Computed values

Calculations on the (10-10) surface of Pd7Cu4Ga (space group P-3m1) (11.0 Å film) with DFT (PBEsol) yield an average DOS within approximately ±0.2 eV of the Fermi level of 0.578 states/eV per atom. With r2SCAN+SOC, we obtain for In substituting for Zn in RuZn6 (space group Fm-3m) (1 in 24) an average DOS within approximately ±0.4 eV of the Fermi level of 0.350 states/eV per atom. With DFT (PBEsol), we obtain for the point defect Ni_Fe in Fe1 Ir1 Ti2 (space group #225) (sublattice concentration 1/8) a unit-cell edge length a of 6.035 Å, an avg. dopant–NN distance (8 neighbors) of 2.624 Å and a relative change in volume per atom of 0.141 %. Calculations on Pb8 Se5 Sn2 Te5 (space group #1) with hybrid DFT (HSE06) yield a calculated maximum bandgap in the neighbourhood of the Fermi energy of 0.764 eV and a calculated energy gap between occupied and unoccupied states of 0.764 eV. Calculations on a neutral Cu-on-Au antisite in Au4Cu3In (space group C2/m) (32-atom cell) with DFT (PBEsol) (remark: doubtful: it relaxed to a cell whose proportions differ from the given one's by over 8%) yield an average DOS within approximately ±0.4 eV of the Fermi level of 0.293 states/eV per atom. With GW (G0W0@r2SCAN), we obtain for the neutral point defect Si_Zn (4-fold site) in Mg1 O8 Si2 Zn3 (space group #44) (28 atoms per supercell) (remark: doubtful) a calculated maximum bandgap in the neighbourhood of the Fermi energy of 2.403 eV. With vdW-DF-cx, we obtain for a neutral Al vacancy (site 2 of 2) in GaAl2N3 (space group P31m) (36-atom cell, from the pure elements) (remark: doubtful: it includes the strain energy of another functional's geometry) a defect formation enthalpy ΔHf of 9.61 eV. Calculations on the (010) surface of NbCo6Al5 (space group Cmmm) (6.1 Å film) with DFT (PBEsol) yield an average DOS within approximately ±0.2 eV of the Fermi level of 0.869 states/eV per atom and a spin polarization near the Fermi level of -5.29 %.